DFT results

[DFT (PBEsol)] asymmetric 54.0° grain boundary (-2 -11 8)/(-4 -1 2) (Σ63) in CsCl-type RuAl (remark: not checked against measurements; a lower structure may exist): grain-boundary energy γGB = 1.63 J m⁻²
[a collision-limit estimate on ωB97M-V//PBE0-D3(BJ)] the gas-phase reaction SnBr2 → SnBr + Br (remark: not checked against measurements; spin-orbit coupling is treated only roughly): log₁₀ of the upper-bound high-pressure-limit rate coefficient in s⁻¹ at 200 °C = -18.6, log₁₀ of the upper-bound high-pressure-limit rate coefficient in s⁻¹ at 300 °C = -12.6, log₁₀ of the upper-bound high-pressure-limit rate coefficient in s⁻¹ at 400 °C = -8.4
[HISS] Sn_In-H complex near the a-HfO2/a-In2O3 interface, 0.3 Å into the amorphous In2O3 from interface 1 (remark: one site in one model; its depth differs with its charge; not checked against measurements): reaction energy of passivation with H2 as the atomic reservoir, EF at midgap of amorphous In2O3 (negative if exothermic) = -2.31 eV
[rev-vdW-DF2//r²SCAN+rVV10] a-HfO2 with an OH site density of 6.7 sites/nm², reaction O-H* + Ru(tmm)(CO)3 → O-Ru(CO)3(tmm·H)* (Ru(tmm)(CO)3 = tricarbonyl(trimethylenemethane)ruthenium) at a full inhibitor layer of aniline (bound by aniline + OH* → C6H6N* + H2O; 4.2 per nm²), less one molecule per cell,, 1.19 nm² cell (remark: not checked against measurements; one patch of a glass that a learned potential made): ETS − E(separated reactants) = 2.73 eV, activation energy from the adsorbed state = 3.04 eV, change in transition-state energy on inhibition, inhibited minus uninhibited, most favourable site on each surface = 2.20 eV, ΔEr for forming the adsorbed products from the non-interacting reactants = 1.50 eV
[DFT (PBEsol)] Ca5Ir in Pnma, r2SCAN structure, axes c < a < b: specific Sharvin conductance, (001) plane = 0.250 ×10¹⁵ S/m², specific Sharvin conductance, (100) plane = 0.241 ×10¹⁵ S/m², specific Sharvin conductance, (010) plane = 0.235 ×10¹⁵ S/m², specific Sharvin conductance, (110) plane = 0.239 ×10¹⁵ S/m², specific Sharvin conductance, (101) plane = 0.236 ×10¹⁵ S/m², specific Sharvin conductance, (011) plane = 0.250 ×10¹⁵ S/m²
[HSE06-D3(BJ)//r²SCAN+rVV10 with a CCSD(T) cluster correction] H-Si(111) surface with each top Si atom singly terminated, etch step (*Si)3Si• + HBr(g) → (*Si)3SiBr + H(g) (the dangling bond taking Br from HBr), 1.15 nm² cell (remark: this method missed its lab check on barriers; semilocal DFT tends to lower or remove radicals' barriers): activation barrier relative to the adsorbed reactants = 0.58 eV, relative TS energy (separated reactants = 0) = 0.46 eV, reverse activation energy relative to the adsorbed products = 0.27 eV, largest forward energy span between any two states of the reaction profile, including desorption = 0.58 eV
[transition-state theory on r²SCAN+rVV10] hydroxylated α-cristobalite SiO2(101) with 4.9 single silanols per nm², reaction O-ZrCl3* + H2O + H2O → O-ZrCl2(OH)* + HCl + H2O (co-reactant's ligand exchange; following O-H* + ZrCl4 → O-ZrCl3* + HCl; the grafted Zr is bonded to one O and one OH of the surface), 1.63 nm² cell (remark: this method missed its lab check on barriers; the products lie above the transition state): log10(k/s⁻¹) from the adsorbed state at 100 °C = -2.3, log10(k/s⁻¹) from the adsorbed state at 200 °C = 1.1, log10(k/s⁻¹) from the adsorbed state at 300 °C = 3.4, log10(k/s⁻¹) from the adsorbed state at 400 °C = 5.0
[transition-state theory on rev-vdW-DF2//r²SCAN+rVV10] Pt(111) (clean surface), reaction Ru(dmbd)(CO)3 → Ru(dmbd)(CO)2* + CO* (Ru(dmbd)(CO)3 = tricarbonyl(2,3-dimethylbutadiene)ruthenium), 1.07 nm² cell, gas at 10 Pa (remark: this method missed its lab check on sticking probabilities; its electronic state is in doubt): log10(k_rev/s⁻¹) at 250 °C = 0.6, decadic logarithm of the reaction probability per incident molecule at 250 °C = 0.0